{"formula": "NiGeO₃", "sg": "R-3", "xc": "r2SCAN meta-GGA", "magnetic moment [μ_B/atom]": 0.00}
{"formula": "A15 Ti₃Hg", "sg": "Pm-3n", "xc": "r2SCAN meta-GGA", "magnetic moment [μ_B/atom]": 0.00}
{"formula": "LaBiO₃", "sg": "R3c", "xc": "r2SCAN meta-GGA", "magnetic moment [μ_B/atom]": 0.00}
{"formula": "Th₄CSe₃", "sg": "Cmmm", "xc": "r2SCAN meta-GGA", "magnetic moment [μ_B/atom]": 0.00}
{"formula": "Y₂Hf₂N₃", "sg": "R-3m", "xc": "r2SCAN meta-GGA", "remark": "the magnetic order is undecided", "magnetic moment [μ_B/atom]": 0.07}
{"formula": "Mg₂Si₅N₈", "sg": "Cc", "xc": "r2SCAN meta-GGA", "magnetic moment [μ_B/atom]": 0.00}
{"formula": "CaGd₄O₇", "sg": "P-1", "xc": "r2SCAN meta-GGA", "remark": "the magnetic order is undecided", "magnetic moment [μ_B/atom]": 0.29}
{"formula": "Tutton salt Rb₂Cu(SO₄)₂·6H₂O", "xc": "r2SCAN+U+rVV10", "remark": "the magnetic order is undecided", "magnetic moment [μ_B/atom]": 0.03}
{"formula": "TlCu₂TaS₄", "sg": "Ama2", "xc": "r2SCANh", "magnetic moment [μ_B/atom]": 0.00}
{"formula": "NaAgF₂", "sg": "R-3m", "xc": "r2SCAN meta-GGA", "magnetic moment [μ_B/atom]": 0.00}
{"formula": "Fe₃Al₂Si₄", "sg": "Cmcm", "xc": "r2SCAN meta-GGA", "magnetic moment [μ_B/atom]": 0.00}
{"formula": "Sn₅S₆", "sg": "C2/m", "xc": "r2SCAN meta-GGA", "magnetic moment [μ_B/atom]": 0.00}